First-principles data

| compound | symmetry | functional | ΔE<sub>f</sub> [eV/atom] |
|---|---|---|---|
| Li<sub>4</sub>Sr<sub>3</sub>Ge<sub>4</sub> | Immm, no. 71 | r2SCAN+rVV10 | -0.50 |
| CaCd<sub>2</sub>Ge<sub>2</sub> | I4/mmm, no. 139 | r2SCAN | -0.28 |
| Ca3Y(BO3)3 | Cm | r2SCAN | -3.17 |
| Y<sub>2</sub>Ag<sub>2</sub>Cd | I4/mmm, no. 139 | PBE | -0.35 |